{"compound": "Sc3RhCo2(110)", "space_group": "P4/mmm", "system": "film 8.8 angstroms in thickness", "method": "PBEsol+DMFT", "largest lasting moment of a d shell in the paramagnet [μB]": 0.480, "largest instantaneous moment of a d shell [μB]": 1.480, "mass enhancement of the quasiparticles": 1.442}
{"compound": "PdP2S6", "space_group": "C2", "system": "free-standing 2D crystal, 1L", "method": "PBEsol+DMFT", "largest lasting moment of a d shell in the paramagnet [μB]": 0.029, "largest instantaneous moment of a d shell [μB]": 0.993}
{"compound": "MnFe3Ni3", "space_group": "R3m", "system": "Pt replacing Ni (site 1 of 3), dopant: Pt, 16.7%", "method": "PBEsol+DMFT", "largest lasting moment of a d shell in the paramagnet [μB]": 2.953, "largest instantaneous moment of a d shell [μB]": 3.310}
{"compound": "Fe2Pt3Ni", "space_group": "P4/mmm", "method": "PBEsol+DMFT", "largest lasting moment of a d shell in the paramagnet [μB]": 2.670, "largest instantaneous moment of a d shell [μB]": 2.875}
{"compound": "Pb2TiNbO6", "space_group": "P4/mmm", "system": "Bi replacing Pb, 1 out of 8", "method": "PBEsol+DMFT", "largest lasting moment of a d shell in the paramagnet [μB]": 0.225, "largest instantaneous moment of a d shell [μB]": 1.454}
{"compound": "Co3AuSn2", "system": "slab cut parallel to the (10-10) plane, approximately 11 Å thick, indexed in the unit cell of the ordered structure", "method": "PBEsol+DMFT", "largest lasting moment of a d shell in the paramagnet [μB]": 1.122, "largest instantaneous moment of a d shell [μB]": 1.650, "mass enhancement of the quasiparticles": 2.378}
{"compound": "TiAu2", "space_group": "I4/mmm", "system": "Pd replacing Au, 1 out of 18", "method": "PBEsol+DMFT", "largest lasting moment of a d shell in the paramagnet [μB]": 0.393, "largest instantaneous moment of a d shell [μB]": 1.683}
{"compound": "Mn2GeS4", "space_group": "I41/amd", "system": "Br substituting for S, 1 in 16", "method": "PBEsol+DMFT", "largest lasting moment of a d shell in the paramagnet [μB]": 4.104, "largest instantaneous moment of a d shell [μB]": 4.199}
{"compound": "Cr2O3", "system": "slab cut parallel to the (010) plane, approximately 8 Å thick, with Mn on the outermost Cr sites", "method": "PBEsol+DMFT", "largest lasting moment of a d shell in the paramagnet [μB]": 3.908, "largest instantaneous moment of a d shell [μB]": 3.983}
{"compound": "Ca2Ru2O7", "space_group": "Imma", "system": "Fe substituting for Ru (site 1 of 2), 1 in 8", "method": "PBEsol+DMFT", "largest lasting moment of a d shell in the paramagnet [μB]": 3.034, "largest instantaneous moment of a d shell [μB]": 3.271}
{"compound": "Sn2NiF6", "space_group": "P-3", "system": "(10-10) surface, 5.1 Å film", "method": "PBEsol+DMFT", "largest lasting moment of a d shell in the paramagnet [μB]": 1.940, "largest instantaneous moment of a d shell [μB]": 1.955}
{"compound": "Fe3PtNi4", "space_group": "I4/mmm", "system": "neutral Pt vacancy defect, 32-atom supercell", "method": "PBEsol+DMFT", "largest lasting moment of a d shell in the paramagnet [μB]": 2.621, "largest instantaneous moment of a d shell [μB]": 2.818}
{"compound": "MnBiNbO5", "space_group": "P1", "method": "PBEsol+DMFT", "largest lasting moment of a d shell in the paramagnet [μB]": 4.836, "largest instantaneous moment of a d shell [μB]": 4.853}
{"compound": "V2CrB6", "space_group": "P6/mmm", "method": "PBEsol+DMFT", "largest lasting moment of a d shell in the paramagnet [μB]": 0.713, "largest instantaneous moment of a d shell [μB]": 2.010, "mass enhancement of the quasiparticles": 1.553}
{"compound": "SrRuO3", "space_group": "R-3c", "method": "PBEsol+DMFT", "largest lasting moment of a d shell in the paramagnet [μB]": 1.196, "largest instantaneous moment of a d shell [μB]": 1.849}
{"compound": "La2FeZnC", "space_group": "P4/mmm", "method": "PBEsol+DMFT", "largest lasting moment of a d shell in the paramagnet [μB]": 0.628, "largest instantaneous moment of a d shell [μB]": 1.916}
{"compound": "MnBi2GeS6", "space_group": "R3", "system": "Sb replacing Bi (site 1 of 2), 1 out of 6", "method": "PBEsol+DMFT", "remark": "not the ground state", "largest lasting moment of a d shell in the paramagnet [μB]": 4.666, "largest instantaneous moment of a d shell [μB]": 4.704}
{"compound": "VMoS2TeSe", "space_group": "Pm", "method": "PBEsol+DMFT", "largest lasting moment of a d shell in the paramagnet [μB]": 0.616, "largest instantaneous moment of a d shell [μB]": 1.901, "mass enhancement of the quasiparticles": 1.571}
{"compound": "MnSe(11-20)", "space_group": "P63/mmc", "system": "film 3.8 angstroms in thickness", "method": "PBEsol+DMFT", "remark": "not the ground state", "largest lasting moment of a d shell in the paramagnet [μB]": 4.177, "largest instantaneous moment of a d shell [μB]": 4.252}
{"compound": "BiCrS3", "space_group": "P-1", "system": "Pb replacing Bi, 1 out of 6", "method": "PBEsol+DMFT", "largest lasting moment of a d shell in the paramagnet [μB]": 3.126, "largest instantaneous moment of a d shell [μB]": 3.332}
{"compound": "TiMn2Sb", "space_group": "Fm-3m", "system": "Pb replacing Sb, 1 out of 8", "method": "PBEsol+DMFT", "largest lasting moment of a d shell in the paramagnet [μB]": 0.646, "largest instantaneous moment of a d shell [μB]": 2.014}
{"compound": "Y2TiNbSi2", "space_group": "P-4m2", "system": "neutral Ti vacancy, 24-atom cell", "method": "PBEsol+DMFT", "largest lasting moment of a d shell in the paramagnet [μB]": 0.372, "largest instantaneous moment of a d shell [μB]": 1.783}
{"compound": "Fe7Co2(0001)", "space_group": "P-3m1", "system": "film 7.3 angstroms in thickness", "method": "PBEsol+DMFT", "largest lasting moment of a d shell in the paramagnet [μB]": 2.677, "largest instantaneous moment of a d shell [μB]": 2.842}
{"compound": "hexagonal delafossite ScCuO2", "system": "vanadium replacing Cu, dopant: V, 25%", "method": "PBEsol+DMFT", "largest lasting moment of a d shell in the paramagnet [μB]": 2.909, "largest instantaneous moment of a d shell [μB]": 3.082}